Compound, Space group, System, Theory, Remark, Result
SrGaSiH, P3m1, -, SOGGA, -, lowest Γ-point phonon frequency excluding acoustic modes (imaginary reported as negative) 136.2 cm⁻¹
Cu3NiPt4, "P4/mmm, tetragonal", "[100] axis strained by +3%, remaining dimensions unchanged", r²SCAN, -, magnetic moment 0.24 Bohr magnetons per atom
ZrAs2O6F2, "P-3m1, trigonal", +2.4% uniaxial strain parallel to [0001], LMBJ, -, computed smallest direct gap 5.771 eV
CoNb15, "Cmmm, orthorhombic", "[010] axis strained by +1.6%, remaining dimensions unchanged", HSE, -, computed Eg 0.00 eV
PbZn4Te5, I-4m2, -, r²SCAN, -, directionally averaged hole effective mass (harmonic mean) 0.307 m₀
Rh9CrV2, "P4/mmm, tetragonal", -, r²SCAN, -, compression modulus 260 GPa
Fe2ZrSb, "P6_3/mmc, hexagonal", -, HSE12, not the ground state, magnetic moment 1.18 Bohr magnetons per atom
C2N4O4S3, C2/c, -, rVV10, -, computed smallest direct gap 1.549 eV
Cd3Be2SSe4, "I-4m2, tetragonal", -, r²SCAN, -, effective mass of electrons 0.16 m₀
Sc8Si4TeSe3, R-3m, -, GAM, -, elastic tensor component C44 58.09 GPa; ν_VRH 0.258; polycrystalline P-wave velocity 5.420 km/s; isotropic aggregate VS 3.096 km/s; Debye temperature (elastic) 371.2 K
Ru3Ir2Ni2, R-3m, -, MACE-MPA-0 (machine-learned potential), -, Voigt–Reuss–Hill shear modulus 151.0 GPa; Hill-averaged Young's modulus 384.2 GPa; elastic tensor component C11 563.9 GPa; elastic tensor component C12 212.2 GPa; elastic tensor component C13 143.5 GPa; elastic tensor component C33 440.7 GPa
MnNa2F6, "P-31m, trigonal", alternating spin-up and spin-down (11-20) planes, TM, -, magnetic moment 0.00 Bohr magnetons per atom
C18H12N2O2, C2, -, PET-OMat-S+D3(BJ) (machine-learned potential), -, average volume per atom 10.0 Å³ per atom
GaAlAu2Ti2, "P-4m2, tetragonal", -, r2SCAN+rVV10, -, directionally averaged hole effective mass (harmonic mean) 1.397 m₀
Si2GeSn, "Pmm2, orthorhombic", "biaxial ε∥ = +4.5%, (001) plane", r²SCAN, -, average volume per atom 25.3 Å³ per atom
Nb2Ni3S8, "P-3m1, trigonal", -, rVV10, not the ground state, DOS within ~0.4 eV of EF 0.621 states/eV per atom; near-EF spin polarization 10.35 %; largest atomic spin magnetic moment 0.758 μB